{"compound": "aqueous reaction Si(NH2)(OH)2-N(SiH3)2 + F⁻ (Si–N cleavage, SiN_x cluster model)", "system": "3 additional explicit water molecules, 1 M etchant, associative mechanism", "method": "ωB97M-V/C-PCM//B3LYP-D4", "remark": "this method missed its lab check; the change with temperature is unreliable; ωB97M-V's Si-N barriers are far below those from measured etch rates", "lg(k/s⁻¹) per bond from Eyring theory at 80 °C and c(etchant) = 1 mol/L": -0.2}
{"compound": "HCl attack on an In(OH)F(H2O)-NHIn(OH)2(H2O) cluster representing InN with In–N bond rupture in aqueous medium", "system": "microsolvated by 3 additional H2O, c(preassociated etchant) = 1 mol/L, entering ligand first adds to the metal center", "method": "r2SCAN-D4/SMD//B3LYP-D4", "remark": "this method missed its lab check; the change with temperature is unreliable; the metal has fewer neighbors than in many solids, so may react far more easily than its film; the metal may hold too few waters; ωB97M-V's barriers on metals are below measured ones; forms with a further bridge, which can be much lower, were left out", "common logarithm of the transition-state theory (TST) rate per bond per second with 1 molar pre-associated etchant at 80 °C": 2.6}
{"compound": "the aqueous cleavage of the Si-N bond of Si(NHSiH3)2(OH)-NHSiH3 (a cluster model of silicon nitride) by H2F3⁻", "system": "3 further explicit waters, etchant at 1 mol/L, associative path", "method": "ωB97M-V/C-PCM//B3LYP-D4", "remark": "this method missed its lab check; the change with temperature is unreliable; ωB97M-V's Si-N barriers are far below those from measured etch rates", "lg(k/s⁻¹) per bond from Eyring theory at 80 °C and c(etchant) = 1 mol/L": 2.7}
{"compound": "aqueous YCl2(H2O)-OY(OH)2(H2O) + OH⁻ reaction (Y–O cleavage, Y2O3 cluster model)", "system": "reactants plus 3 explicit H2O, etchant conc. 1 M, hydrolysis route", "method": "PBE0-D3(BJ)/SMD//B3LYP-D4", "remark": "this method missed its lab check; the change with temperature is unreliable; rough, as its top isn't a saddle; the metal has fewer neighbors than in many solids, so may react far more easily than its film; the metal may hold too few waters; ωB97M-V's barriers on metals are below measured ones; forms with a further bridge, which can be much lower, were left out", "lg(k/s⁻¹) per bond from Eyring theory at 80 °C and c(etchant) = 1 mol/L": 6.5}
{"compound": "the aqueous cleavage of the Si-O bond of Si(OSiH3)2(CH3)-OSiH3 (a cluster model of a low-k organosilicate) by HF with H3PO4", "system": "3 further explicit waters, etchant at 1 mol/L, its parts already together, associative path", "method": "ωB97M-V/C-PCM//B3LYP-D4", "remark": "this method missed its lab check; the change with temperature is unreliable", "common logarithm of the transition-state theory (TST) rate per bond per second with 1 molar pre-associated etchant at 80 °C": -1.2, "common logarithm of the transition-state theory (TST) rate per bond per second with 1 molar pre-associated etchant at 160 °C": -0.5}
{"compound": "aqueous cleavage of the Si-O bond of SiF2-O in the ring SiF2O(SiH2O)3 (a cluster model of SiO2) by HF", "system": "3 additional explicit water molecules, 1 M etchant, associative mechanism", "method": "r2SCAN-D4/SMD//B3LYP-D4", "remark": "this method missed its lab check; the change with temperature is unreliable", "lg(k/s⁻¹) per bond from Eyring theory at 80 °C and c(etchant) = 1 mol/L": 5.4}
{"compound": "the aqueous cleavage of the Si-O bond of Si(SiH3)3-OH (a cluster model of silicon) by H3PO4", "system": "3 further explicit waters, etchant at 1 mol/L, direct path with no adduct", "method": "ωB97M-V/C-PCM//B3LYP-D4", "remark": "this method missed its lab check; the change with temperature is unreliable", "lg(k/s⁻¹) per bond from Eyring theory at 80 °C and c(etchant) = 1 mol/L": 2.0, "lg(k/s⁻¹) per bond from Eyring theory at 160 °C and c(etchant) = 1 mol/L": 2.2}
{"compound": "silicon nitride wet-etch step in which H2O cleaves the Si-N bond of the model cluster Si(NHSiH3)(NH2)2-NH2 in aqueous solution", "system": "3 additional explicit water molecules, pure water, associative mechanism", "method": "ωB97M-V/C-PCM//B3LYP-D4", "remark": "this method missed its lab check; the change with temperature is unreliable; ωB97M-V's Si-N barriers are far below those from measured etch rates", "log10 of the per-bond transition state theory rate in s⁻¹ at 80 °C in pure H2O": -0.5, "log10 of the per-bond transition state theory rate in s⁻¹ at 160 °C in pure H2O": 0.5}
{"compound": "the aqueous cleavage of the Si-F bond of Si(OH)3-F by water (helped by NH3)", "system": "3 further explicit waters, etchant at 1 mol/L, associative path", "method": "ωB97M-V/C-PCM//B3LYP-D4", "remark": "this method missed its lab check; the change with temperature is unreliable", "lg(k/s⁻¹) per bond from Eyring theory at 80 °C and c(etchant) = 1 mol/L": 4.9}
{"compound": "the aqueous cleavage of the Si-O bond of SiF3-OSi(OH)3 (a cluster model of SiO2) by water (helped by F⁻)", "system": "3 further explicit waters, etchant at 1 mol/L, associative path", "method": "ωB97M-V/C-PCM//B3LYP-D4", "remark": "this method missed its lab check; the change with temperature is unreliable", "lg(k/s⁻¹) per bond from Eyring theory at 80 °C and c(etchant) = 1 mol/L": 2.5}
{"compound": "HF-induced Hf–N bond rupture in the oxidized hafnium nitride surface model Hf(OH)3-NHHf(OH)3 under aqueous conditions", "system": "microsolvated by 3 extra waters, 1 mol/L etchant, metal binds the entering ligand first", "method": "LC-ωPBE-D3(BJ)/SMD//B3LYP-D4", "remark": "this method missed its lab check; the change with temperature is unreliable; rough, as its top isn't a saddle; the metal has fewer neighbors than in many solids, so may react far more easily than its film; the metal may hold too few waters; ωB97M-V's barriers on metals are below measured ones; forms with a further bridge, which can be much lower, were left out", "lg(k/s⁻¹) per bond from Eyring theory at 80 °C and c(etchant) = 1 mol/L": 6.2}
{"compound": "aqueous Al-O scission with the HF/H3O⁺ pair as the etchant (AlF2(H2O)-OAl(OH)2(H2O) cluster for Al2O3)", "system": "microsolvated by 3 additional H2O, c(preassociated etchant) = 1 mol/L, entering ligand first adds to the metal center", "method": "r2SCAN-D4/SMD//B3LYP-D4", "remark": "this method missed its lab check; the change with temperature is unreliable; the metal has fewer neighbors than in many solids, so may react far more easily than its film; the metal may hold too few waters; ωB97M-V's barriers on metals are below measured ones; forms with a further bridge, which can be much lower, were left out", "common logarithm of the transition-state theory (TST) rate per bond per second with 1 molar pre-associated etchant at 80 °C": 6.8}
{"compound": "the aqueous cleavage of the Si-Si bond of SiH2F-SiH3 (a cluster model of silicon) by OH⁻", "system": "3 further explicit waters, etchant at 1 mol/L, associative path", "method": "PBE0-D3(BJ)/SMD//B3LYP-D4", "remark": "this method missed its lab check; the change with temperature is unreliable; rough, as its top isn't a saddle", "lg(k/s⁻¹) per bond from Eyring theory at 80 °C and c(etchant) = 1 mol/L": 5.7}
{"compound": "HF attack on a Si(OSiH3)(OH)2-OSiH3 cluster representing SiO2 with Si–O bond rupture in aqueous medium", "system": "1 further explicit water, etchant at 1 mol/L, associative path", "method": "r2SCAN-D4/SMD//B3LYP-D4", "remark": "this method missed its lab check; the change with temperature is unreliable", "lg(k/s⁻¹) per bond from Eyring theory at 80 °C and c(etchant) = 1 mol/L": 1.0}
{"compound": "Si–Si acid hydrolysis of Si(SiH3)2(OH)-SiH3 (silicon cluster model, aqueous, with H3O⁺)", "system": "microsolvated by 3 additional H2O, c(etchant) = 1 mol/L, direct path without an adduct", "method": "PBE0-D3(BJ)/SMD//B3LYP-D4", "remark": "this method missed its lab check; the change with temperature is unreliable; probably too high, as the hydronium must stay beside the bond", "lg(k/s⁻¹) per bond from Eyring theory at 80 °C and c(etchant) = 1 mol/L": -12.6, "lg(k/s⁻¹) per bond from Eyring theory at 160 °C and c(etchant) = 1 mol/L": -9.9}
{"compound": "aqueous cleavage of the Ge-N bond of Ge(OH)3-NHGeH3 (a cluster model of germanium oxynitride) by HF with H3O⁺", "system": "explicit solvation by 3 extra waters, 1 molar etchant in preassociated form, associative channel", "method": "LC-ωPBE-D3(BJ)/SMD//B3LYP-D4", "remark": "this method missed its lab check; the change with temperature is unreliable", "common logarithm of the transition-state theory (TST) rate per bond per second with 1 molar pre-associated etchant at 80 °C": 4.2}
{"compound": "acid hydrolysis of the Si–C bond in Si(CH2SiH3)2F-CH2SiH3 (a cluster model of SiC or SiCO) by H3O⁺ in aqueous solution", "system": "microsolvated by 3 additional H2O, c(etchant) = 1 mol/L, direct path without an adduct", "method": "ωB97M-V/C-PCM//B3LYP-D4", "remark": "this method missed its lab check; the change with temperature is unreliable; probably too high, as the hydronium must stay beside the bond", "lg(k/s⁻¹) per bond from Eyring theory at 80 °C and c(etchant) = 1 mol/L": -14.6, "lg(k/s⁻¹) per bond from Eyring theory at 160 °C and c(etchant) = 1 mol/L": -11.2}
{"compound": "the aqueous cleavage of the Si-C bond of Si(OSiH3)3-CH3 (a cluster model of a low-k organosilicate) by water", "system": "3 further explicit waters, in pure water, associative path", "method": "LC-ωPBE-D3(BJ)/SMD//B3LYP-D4", "remark": "this method missed its lab check; the change with temperature is unreliable", "log10 of the per-bond transition state theory rate in s⁻¹ at 80 °C in pure H2O": -19.1, "log10 of the per-bond transition state theory rate in s⁻¹ at 160 °C in pure H2O": -15.1}
{"compound": "aqueous oxidation of the Si-Si bond of SiH(OH)-SiH2 in the ring SiH(OH)(SiH2)3 (a cluster model of amorphous silicon) by HO2⁻", "system": "3 additional explicit water molecules, 1 M etchant, stepwise oxidation", "method": "LC-ωPBE-D3(BJ)/SMD//B3LYP-D4", "remark": "this method missed its lab check; the change with temperature is unreliable", "lg(k/s⁻¹) per bond from Eyring theory at 80 °C and c(etchant) = 1 mol/L": 8.5}
{"compound": "HF-induced Si–Si bond scission in the silicon model cluster Si(OH)2F–SiH3 in the aqueous phase", "system": "3 additional explicit water molecules, 1 M etchant, associative mechanism", "method": "r2SCAN-D4/SMD//B3LYP-D4", "remark": "this method missed its lab check; the change with temperature is unreliable", "lg(k/s⁻¹) per bond from Eyring theory at 80 °C and c(etchant) = 1 mol/L": 0.1}
{"compound": "Ge wet-etch step modeled by Ge-Ge cleavage of the Ge(GeH3)2(OH)-GeH3 cluster with F⁻(aq)", "system": "microsolvated by 3 additional H2O, c(etchant) = 1 mol/L, direct path without an adduct", "method": "ωB97M-V/C-PCM//B3LYP-D4", "remark": "this method missed its lab check; the change with temperature is unreliable; ωB97M-V's barriers for Ge and SiGe are far above those from measured etch rates", "lg(k/s⁻¹) per bond from Eyring theory at 80 °C and c(etchant) = 1 mol/L": -6.9}
{"compound": "Ge-Si bond breaking by H2O, with assistance from H3PO4, in the water-solvated GeH2(SiH3)-SiH3 cluster model of SiGe", "system": "microsolvated by 3 additional H2O, c(etchant) = 1 mol/L, direct path without an adduct", "method": "ωB97M-V/C-PCM//B3LYP-D4", "remark": "this method missed its lab check; the change with temperature is unreliable; ωB97M-V's barriers for Ge and SiGe are far above those from measured etch rates", "lg(k/s⁻¹) per bond from Eyring theory at 80 °C and c(etchant) = 1 mol/L": -20.6, "lg(k/s⁻¹) per bond from Eyring theory at 160 °C and c(etchant) = 1 mol/L": -16.1}
{"compound": "Si–Ge bond cleavage in Si(GeH3)F2-GeH3 (a cluster model of SiGe) by F⁻ in aqueous solution", "system": "3 additional explicit water molecules, 1 M etchant, associative mechanism", "method": "r2SCAN-D4/SMD//B3LYP-D4", "remark": "this method missed its lab check; the change with temperature is unreliable; ωB97M-V's barriers for Ge and SiGe are far above those from measured etch rates", "lg(k/s⁻¹) per bond from Eyring theory at 80 °C and c(etchant) = 1 mol/L": 5.8}
{"compound": "Si-O bond breaking by H2O, with assistance from H3PO4, in the water-solvated Si(OSiH3)3-OH cluster model of SiO2", "system": "3 additional explicit water molecules, 1 M etchant, associative mechanism", "method": "PBE0-D3(BJ)/SMD//B3LYP-D4", "remark": "this method missed its lab check; the change with temperature is unreliable", "lg(k/s⁻¹) per bond from Eyring theory at 80 °C and c(etchant) = 1 mol/L": 0.2, "lg(k/s⁻¹) per bond from Eyring theory at 160 °C and c(etchant) = 1 mol/L": 0.4}